Calculated properties

Compound  Space group  Case  Functional  DOS near EF (about ±0.4 eV) [states/eV per atom]  net spin magnetisation per cell [Bohr magnetons]  Largest single-site spin moment (m_max) [Bohr magnetons]
CuFeSe2 (copper iron diselenide)  P-42m  neutral v(Cu) center (6-fold site), 32-atom cell  DFT-r2SCAN  0.400  0.000  3.413